Crystal, Symmetry, System, Functional, Remark, Result
stibnite Sb2S3, Pnma, "N on S's site, on the 4c site with 3 Sb neighbours at a mean 2.75 Å", HSE06, this charge state isn't settled, nearest-neighbor N-Sb distance (charge state -1) 2.10 Å; displacement of N from the lattice site in charge state -1 0.72 Å
"hydroxylated monoclinic HfO2(-111), with 2.3 terminal OH and 2.3 bridging OH per nm²", -, "C atom (bonded to H, 2 C and Ru; one of 5 alike) of intact adsorbed (2,4-dimethylpentadienyl)(ethylcyclopentadienyl)ruthenium, coverage 0.76 per nm²", PBEsol ΔSCF on r2SCAN+rVV10 geometries, not checked against measurements, "core-level C 1s binding-energy shift (relative to C bonded to H, 2 C and Ru in gaseous Ru(EtCp)(dmpd), a mean over 5 such atoms) -0.05 eV"
amorphous indium gallium zinc oxide with an atomic ratio of In:Ga:Zn = 1:3:6, -, "Zn atom (with a share of the trapped electrons; neighbours O at 2.00, 2.02 and 2.05 Å; nearest metal Zn at 2.53 Å; 1.69 Å from the defect) at an O vacancy (charge 0; the missing O was bonded to 1 Ga and 3 Zn; nearest metals Zn at 1.7 Å, Zn at 1.7 Å, Zn at 1.9 Å, Ga at 2.1 Å and Ga at 3.3 Å)", r2SCAN, such values missed their lab check; a learned potential made the glass, ⁶⁷Zn quadrupole coupling constant (C_Q) -12.9 MHz; electric-field-gradient (EFG) asymmetry η 0.66
"bare cubic TaN(100), distorted", -, "surface Ta atom (bonded to 5 N, and to N of the adsorbate; level with the adsorbate-free surface's top heavy atom) beside adsorbed atomic N, coverage 0.65 per nm²", RPBE ΔSCF on r2SCAN+rVV10 geometries, "its lab check passed, but had no case like this; the thin slab distorts; the surface is metastable, as it has a lower form; the slab is probably too thin, so it may be 0.4 eV off; a bond of the surface opens", binding energy offset of the tantalum 4f7/2 photoemission peak from the substrate's own peak -1.02 eV
intermediate in the aqueous cleavage of the Si-N bond of SiCl(OH)2-NHSiH3 (a cluster model of nitride with leftover Cl) by HF with HCl, -, "3 further explicit waters, etchant at 1 mol/L, its parts already together, associative path; at this point: adduct", B3LYP-D4/C-PCM, -, silicon–nitrogen separation along the bond to the leaving group 1.923 Å; Si–F distance to the incoming group 1.625 Å; bond angle between the newly attached and departing groups 89 degrees
"initially bare TiN(100), then modified (N replaced by 2 O: 5.6 per nm²)", -, "recoil ejection of O from the surface, kick along the outward normal to the O atom, which has 4 O-Ti bonds to the surface and lies 2.09 Å below the highest atom, 0.71 nm² cell at 0 K", r2SCAN molecular dynamics, not checked against measurements, "outward kinetic energy of escaped oxygen (estimated, 10.87 eV recoil) 0.32 eV; outward kinetic energy of escaped oxygen (estimated, 12.39 eV recoil) 2.24 eV"
monoclinic zirconium(IV) oxide, #14, "V_O-Nb_Zr pair, charge 0, spin 1/2, on the O site with 4 Zr at a mean 2.21 Å, about C1 symmetry, nucleus: O with 1 Nb at 2.17 Å and 3 Zr at 2.19 to 2.22 Å, 2.17 Å from the atom with the most spin", DD-PBE0 on HSE06 geometries, -, "isotropic ¹⁷O HFCC 1.93 MHz; axial component of the ¹⁷O hyperfine tensor, (A∥ − A_iso)/2 -2.80 MHz; eQV_zz/h at the ¹⁷O nucleus 1.05 MHz; local spin population from Voronoi analysis 0.026 electrons"
amorphous In-Ga oxide (In:Ga = 1:1), -, "Ga atom (neighbours O at 1.82, 1.84 and 1.88 Å; H at 1.56 Å; nearest metal Ga at 2.98 Å; 1.56 Å from the defect) at an O vacancy holding one H (charge -1; as H on metal; the missing O was bonded to 2 In and 1 Ga; nearest metals Ga at 1.9 Å, In at 2.3 Å, In at 2.5 Å, In at 3.6 Å and Ga at 3.7 Å)", LAK on r2SCAN geometries, "such values missed their lab check; a learned potential made the glass; it may ionize in a larger cell; metals trap two of the electrons, and in HSE06 such forms are almost never as stable as charge +1", ⁷¹Ga quadrupolar coupling constant C_Q -21.5 MHz; electric-field-gradient (EFG) asymmetry η 0.69